Ir5B4 [P63/mmc], +1% biaxial strain in the (0001) plane by DFT (PBEsol) => density of states within about 0.4 eV of the Fermi level 0.401 states/eV per atom, energy relative to the unstrained cell 2.112 meV/atom, mean in-plane stress, positive in tension 2.934 GPa
WTi3S3Se5 [Pm] by vdW-DF => density of states within about 0.4 eV of the Fermi level 0.481 states/eV per atom
HfW2TiO8 [Cmm2], +1.5% biaxial strain in the (001) plane, other dimensions held by DFT (PBE) => density of states within about 0.4 eV of the Fermi level 0.442 states/eV per atom, energy relative to the unstrained cell 7.746 meV/atom, mean in-plane stress, positive in tension 7.368 GPa
MnFe2Pd4Pt5 [Pmm2] by DFT (r2SCAN) => density of states within about 0.4 eV of the Fermi level 0.658 states/eV per atom, spin polarisation near the Fermi level -19.40 %, largest spin moment on one atom 4.015 μB
Ni9Pt2Mn [P4/mmm] by DFT (PBE) => density of states within about 0.4 eV of the Fermi level 1.330 states/eV per atom, spin polarisation near the Fermi level -42.21 %, largest spin moment on one atom 3.376 μB
WReSe3Te [Imm2] by PBE+D3(BJ) (remark: doubtful) => density of states within about 0.4 eV of the Fermi level 0.444 states/eV per atom, spin polarisation near the Fermi level 20.47 %
HfZrTiN3 [C2/c] by optB86b-vdW => density of states within about 0.4 eV of the Fermi level 0.381 states/eV per atom
WSnS3Te [P2_1/m] by rVV10 => density of states within about 0.4 eV of the Fermi level 0.397 states/eV per atom, shear modulus (Hill average) 9.05 GPa, Young's modulus (Hill average) 24.87 GPa, Poisson's ratio (Hill average) 0.373
Fe2ScIn3S8 [R-3m], -0.75% biaxial strain in the (0001) plane by DFT (PBE) => density of states within about 0.4 eV of the Fermi level 0.387 states/eV per atom, spin polarisation near the Fermi level -97.11 %, largest spin moment on one atom 3.257 μB, energy relative to the unstrained cell 1.050 meV/atom, mean in-plane stress, positive in tension -0.991 GPa
GeSi6C7 [R3m] by optB88-vdW => density of states within about 0.4 eV of the Fermi level 0.195 states/eV per atom
MgMnCo2Ag2 [P21/m], -2.25% uniaxial strain along [001], other dimensions held by DFT (PBEsol) => density of states within about 0.4 eV of the Fermi level 0.944 states/eV per atom, spin polarisation near the Fermi level -13.64 %, largest spin moment on one atom 2.634 μB, energy relative to the unstrained cell 3.270 meV/atom, uniaxial stress, positive in tension -3.676 GPa
HfZr2CrF12 [R-3m] by DFT (PBEsol) => density of states within about 0.4 eV of the Fermi level 0.554 states/eV per atom, spin polarisation near the Fermi level -2.72 %, largest spin moment on one atom 3.952 μB